Simulation summary

At the r2SCAN+U+rVV10 level, the copper iron oxide Cu$_{5}$FeO$_{8}$ (F$\bar{4}$3m, cubic) shows a modulus of rigidity of 61 GPa and a Young's modulus of 165 GPa.

At the PBEsol+DMFT at 600 K with a fixed double counting, paramagnetic level, Hf$_{2}$Ni$_{3}$Al$_{5}$ intermetallic (Cmc2$_{1}$, orthorhombic) shows a paramagnetic DMFT band gap of 0.0 eV, a m*/m$_{band}$ (DMFT) of 1.06, an electronic specific heat coefficient γ per formula unit from dynamical mean-field theory of 9.1 mJ/(mol K²), a largest instantaneous local magnetic moment along one axis from DMFT of 1.01 μ_B and a largest dynamically screened local magnetic moment along a single axis in the paramagnetic phase (DMFT) of 0.03 μ_B.

According to DFT-HSE06, HfSnO4 (P2/c) has a calculated E$_{g}$ (direct) of 5.25 eV and a calculated E$_{gap}$ with SO coupling of 5.21 eV.

According to r2SCAN+rVV10, harmonic, Rb$_{3}$(CO$_{3}$)F (R$\bar{3}$c, rhombohedral) has a frequency of the lowest-lying optic mode at the Brillouin-zone centre (r²SCAN, imaginary taken as negative) of 46 cm-1, a r2SCAN maximum zone-center phonon frequency without the nonanalytic correction of 1396 cm-1, a minimum r2SCAN phonon frequency at cell-doubling zone-boundary points (negative if imaginary) of 27 cm-1, a r2SCAN most negative phonon frequency (0 if no imaginary modes) of 0 cm-1, an ω$_{max}$ (r2SCAN) of 1441 cm-1 and a mode-averaged phonon frequency ω$_{avg}$ from the r2SCAN meta-GGA of 347 cm-1.

According to r2SCAN+U+rVV10, delafossite CuGaO2 (R-3m) has an E$_{form}$ of -1.61 eV atom⁻¹.

According to PBEsol+DMFT at 600 K with a fixed double counting, the manganese iridium gallium germanide Mn$_{2}$Ir$_{4}$GaGe (R$\bar{3}$m, rhombohedral) (double counting: fixed, bands: pbesol, kelvin: 600) has a percentage of magnetic-ion-derived states at the poorer edge of the DMFT gap E$_{g}$, reported as 0 if E$_{g}$ is zero or set by a wide band of 0.00 % and a DMFT lasting moment m averaged over the Mn sites of 3.80 μ_B.

At the r2SCAN+rVV10 level, Ba$_{2}$(O$_{2}$)F$_{2}$ (C2/m, monoclinic) shows a calculated density of 5.38 g/cm3, an energy above the convex hull of competing phases of 18 meV per atom and a cohesive energy of 5.16 eV atom⁻¹.

At the DFT-r2SCAN level, the (331) face of RbBi$_{2}$ intermetallic (Fd$\bar{3}$m, cubic) shows an E$_{surf}$ of 0.21 J m⁻².

According to DFT-r2SCAN, YNiAl$_{5}$ intermetallic (Cmcm, orthorhombic) has an E$_{form}$ of -0.28 eV atom⁻¹.

According to DFT-r2SCAN, oxide argyrodite Li$_{6}$O(PO$_{4}$)Br has a modulus of rigidity of 37 GPa and a Young's modulus of 93 GPa.

At the r2SCAN+U level, the yttrium molybdenum oxide YMo$_{16}$O$_{44}$ (P1, triclinic) shows a calculated density of 4.06 g/cm3 and an energy above the convex hull of competing phases of 3 meV per atom.

According to DFT-r2SCAN, O3-NaTiO2 (R-3m) has a calculated density of 4.02 g/cm3, an energy above the convex hull of competing phases of -4 meV per atom, a cohesive energy of 5.56 eV atom⁻¹ and an electronic density of states at the Fermi level N(E$_{F}$) of 0.29 per eV per atom.